Calculated properties

DFT-r2SCAN run on Ce1 Na4 Sc3 Se8 in R-3m, #166 finished: depth of the other spin channel's band edge below the valence band maximum = 1.47 eV, spin splitting between the conduction band edges = 0.02 eV
r2SCAN+U run on Ra2CoB6O12 in R-3 finished: depth of the other spin channel's band edge below the valence band maximum = 0.37 eV, spin splitting between the conduction band edges = 0.70 eV
r2SCAN+U+rVV10 run on NiC4O4·6H2O in P21/c, #14 finished: depth of the other spin channel's band edge below the valence band maximum = 0.37 eV, spin splitting between the conduction band edges = 0.01 eV
r2SCAN+rVV10 run on Eu1 H1 I1 S1 in P63mc, #186 finished: depth of the other spin channel's band edge below the valence band maximum = 2.96 eV, spin splitting between the conduction band edges = 0.32 eV
r2SCAN+rVV10 run on Ba3 Gd1 In1 S6 in R-3c, #167 finished: depth of the other spin channel's band edge below the valence band maximum = 0.01 eV, spin splitting between the conduction band edges = 0.05 eV
r2SCAN+rVV10 run on Br2 Cl4 Gd1 Rb3 in C2, #5 finished: depth of the other spin channel's band edge below the valence band maximum = 0.03 eV, spin splitting between the conduction band edges = 1.12 eV
DFT-r2SCAN run on F5 Ra1 Yb1 in C2/c, #15 finished: depth of the other spin channel's band edge below the valence band maximum = 0.99 eV, spin splitting between the conduction band edges = 5.14 eV
DFT-r2SCAN run on Eu1 F4 H2 in Fddd, #70 finished: depth of the other spin channel's band edge below the valence band maximum = 7.30 eV, spin splitting between the conduction band edges = 0.31 eV
r2SCAN+U run on CsGaNpBr6 in P312 finished: depth of the other spin channel's band edge below the valence band maximum = 0.11 eV, spin splitting between the conduction band edges = 0.82 eV
r2SCAN+U run on V5O12 in P21/c finished: depth of the other spin channel's band edge below the valence band maximum = 1.29 eV, spin splitting between the conduction band edges = 0.09 eV
r2SCAN+U run on AcCr(PO4)2 in P-3 finished: depth of the other spin channel's band edge below the valence band maximum = 0.92 eV, spin splitting between the conduction band edges = 0.69 eV
r2SCAN+U run on Bi4 Fe3 Mn1 O12 in P1, #1 finished: depth of the other spin channel's band edge below the valence band maximum = 0.44 eV, spin splitting between the conduction band edges = 0.75 eV
DFT-r2SCAN run on Ga3Cm(BO3)4 in R32 finished: depth of the other spin channel's band edge below the valence band maximum = 0.23 eV, spin splitting between the conduction band edges = 0.68 eV
r2SCAN+U+rVV10 run on Cl6 K1 Pb1 V1 in P312, #149 finished: depth of the other spin channel's band edge below the valence band maximum = 0.75 eV, spin splitting between the conduction band edges = 1.28 eV
r2SCAN+U run on Fe2 O7 P1 V1 in Cm, #8 finished: depth of the other spin channel's band edge below the valence band maximum = 1.16 eV, spin splitting between the conduction band edges = 0.21 eV
r2SCAN+rVV10 run on C14H12CoF2O6 in P21/c finished: depth of the other spin channel's band edge below the valence band maximum = 0.66 eV, spin splitting between the conduction band edges = 0.71 eV